Simulation summary

adsorbed Zn(C2H5)2F on W(110) was studied in rev-vdW-DF2 (remark: an adsorbate has partly split; some starts fell apart, so it may be short-lived), where its length of the C–H bond in the adsorbed state equals 1.17 Å and its length of the Zn–F bond in the adsorbed state equals 2.25 Å. Within PBE0-D3(BJ)/SMD//B3LYP-D4 with no outer waters, the aqueous equilibrium [Zn(H2O)6]²⁺ + C7H6N2 ⇌ [Zn(C7H6N2)(H2O)5]²⁺ + H2O (ligand, in any protonation state: benzimidazole) (remark: the same calculation in ωB97M-V/SMD missed its lab check; the method's mean absolute error on like measurements is 8.8 log units) is found to have a log10 of the complex formation constant at 25 °C of 2.7. The reaction Al(OiPr)* + 2 F* → Al vacancy + AlF2(OiPr)(g) at a top Al atom (originally bonded to 3 O and 3 F) on surface-fluorinated α-Al2O3(0001), 15.3 F nm⁻² (A = 1.37 nm² per surface cell) was studied in RPBE//r²SCAN+rVV10 (remark: not checked against measurements), where its E_des(etch product) equals 2.05 eV. one Ru atom on defect-free freestanding single-layer 1T-PtSe2 (at its final position after adsorption) was studied in r²SCAN+rVV10 (remark: this method missed its lab check), where its distance from the sheet's mid-plane equals 2.41 Å.